Cu2Ni3Y in No. 191 (slab: large) was studied in r²SCAN, where its adsorption energy E_ads of H at the r2SCAN level equals -0.83 eV and its r²SCAN adsorption energy difference ΔE_H* − ΔE_N* equals 0.35 eV. Within r²SCAN, Pt2RhAs4P2 in No. 61 (slab: large) (remark: −0.66 eV and −0.77 eV on other faces) is found to have an adsorption energy E_ads of H at the r2SCAN level of -0.35 eV. A (111)-oriented surface of η-Cu3Ti3O was studied in r²SCAN, where its adsorption energy E_ads of H at the r2SCAN level equals -1.22 eV. Within r²SCAN, a (110)-oriented surface of Cu3YO4 in No. 223 is found to have an adsorption energy E_ads of H at the r2SCAN level of -1.50 eV, an E_ads of CH3 (r2SCAN) of -0.27 eV and a ΔE(H*) − ΔE(CH3*) computed with r2SCAN of -1.23 eV. The (001) surface of UBC in I41/amd was studied in r²SCAN, where its adsorption energy E_ads of H at the r2SCAN level equals -0.39 eV. A (0001)-oriented surface of GaCo3Ge2 in No. 191 (slab: large) was studied in r²SCAN, where its adsorption energy E_ads of H at the r2SCAN level equals -0.70 eV, its E_ads of CH3 (r2SCAN) equals 0.37 eV and its ΔE(H*) − ΔE(CH3*) computed with r2SCAN equals -1.07 eV. The (001) surface of epsilon-Cu3Sn in Pmmn was studied in r²SCAN, where its adsorption energy E_ads of H at the r2SCAN level equals -0.35 eV. A (001)-oriented surface of Pb2Tl2Cu in No. 100 (slab: large) was studied in r²SCAN, where its adsorption energy E_ads of H at the r2SCAN level equals 0.49 eV. CuNi7GeSi3 in No. 6 (slab: large) was studied in r²SCAN, where its adsorption energy E_ads of H at the r2SCAN level equals -0.50 eV. A (001)-oriented surface of Zn7Ir22Nb7 in No. 12 (slab: large) was studied in r²SCAN, where its adsorption energy E_ads of H at the r2SCAN level equals 0.02 eV. Within r²SCAN, Zn5CuRh4 in No. 83 (slab: large) is found to have an adsorption energy E_ads of H at the r2SCAN level of -0.66 eV, an E_ads of CH3 (r2SCAN) of 0.66 eV and a ΔE(H*) − ΔE(CH3*) computed with r2SCAN of -1.31 eV. Within r²SCAN, a (110)-oriented surface of AlGaNi2 in No. 225 (slab: large) is found to have an adsorption energy E_ads of H at the r2SCAN level of -0.43 eV.